First-principles data

CuCa2O2Br2 [#139], evaluated at temperature T = 300 K / r2SCAN+rVV10 / frequency below which heat is carried (50%) 66 cm-1 / frequency below which heat is carried (90%) 285 cm-1
Al2NiGeO6 [#146], evaluated at temperature T = 600 K / r2SCAN+U / frequency below which heat is carried (50%) 101 cm-1 / frequency below which heat is carried (90%) 210 cm-1
TlCr3S5 [C2/m], at 600 K / r2SCAN / frequency below which heat is carried (50%) 127 cm-1 / frequency below which heat is carried (90%) 208 cm-1
strontium chromium vanadium oxide (Sr2CrVO6) [#225], evaluated at temperature T = 300 K / r2SCAN+U / frequency below which heat is carried (50%) 111 cm-1 / frequency below which heat is carried (90%) 306 cm-1
ordered BaTe0.2Se0.8 [#71], evaluated at temperature T = 300 K / r2SCAN+rVV10 / frequency below which heat is carried (50%) 47 cm-1 / frequency below which heat is carried (90%) 87 cm-1
calcium vanadium oxide (CaV2O5) [#59], evaluated at temperature T = 600 K / r2SCAN+U / frequency below which heat is carried (50%) 105 cm-1 / frequency below which heat is carried (90%) 553 cm-1
VSiF6 [#148], evaluated at temperature T = 600 K / r2SCAN+U / frequency below which heat is carried (50%) 68 cm-1 / frequency below which heat is carried (90%) 246 cm-1
aluminum vanadium oxide (AlVO4) [#63], evaluated at temperature T = 600 K / r2SCAN / frequency below which heat is carried (50%) 123 cm-1 / frequency below which heat is carried (90%) 332 cm-1
ordered In0.5Al0.5P [#122], evaluated at temperature T = 300 K / r2SCAN / frequency below which heat is carried (50%) 41 cm-1 / frequency below which heat is carried (90%) 92 cm-1
Al2CS [I-42d], at 600 K / r2SCAN / frequency below which heat is carried (50%) 131 cm-1 / frequency below which heat is carried (90%) 268 cm-1
magnesium zinc tungsten nitride (MgZn2WN4) [#121], evaluated at temperature T = 300 K / r2SCAN / frequency below which heat is carried (50%) 68 cm-1 / frequency below which heat is carried (90%) 111 cm-1
silver aluminum telluride (AgAlTe2) [#31], evaluated at temperature T = 300 K / r2SCAN+rVV10 / frequency below which heat is carried (50%) 24 cm-1 / frequency below which heat is carried (90%) 91 cm-1